Calculations on NbW2RuN4 (niobium tungsten ruthenium nitride) [P3m1, trigonal] with PBEsol yield a K0 of 321 GPa.

Calculations on ordered Ga0.25Al0.75Sb [Pm, monoclinic] with PET-OMAD-S (machine-learned potential) yield a K0 of 50 GPa.

Calculations on In2WAsO8 [Cmmm, orthorhombic] with PBEsol yield a K0 of 162 GPa.

Calculations on KPS2 [P-3m1, trigonal] with PET-OMat-S+D3(BJ) (machine-learned potential) yield a K0 of 51 GPa.

Calculations on VNiSi (vanadium nickel silicide) [P6_3/mmc, hexagonal] with HSE06 yield a K0 of 226 GPa.

With SOGGA11, we obtain for In2AgAsS2 [I-4m2, tetragonal] a K0 of 39 GPa.

With PET-OMat-S (machine-learned potential), we obtain for TaNb2WP4 (tantalum niobium tungsten phosphide) [Pmm2, orthorhombic] a K0 of 198 GPa.

With PET-MAD-S 1.6 (machine-learned potential), we obtain for Ra2TlTaO6 [Fm-3m] a K0 of 119 GPa.

With MACE-MPA-0+D3(BJ) (machine-learned potential), we obtain for K2TlInO4 (potassium thallium indium oxide) [P2/m, monoclinic] a K0 of 81 GPa.

Calculations on TaRh5 intermetallic [P-62m, hexagonal] with PBEsol yield a K0 of 289 GPa.

With PBEsol, we obtain for Mg3ZnHg2O6 [Pm] a K0 of 126 GPa.

Calculations on ZrPdGe (zirconium palladium germanide) [P6_3mc, hexagonal] with PET-MAD-S 1.6 (machine-learned potential) yield a K0 of 139 GPa.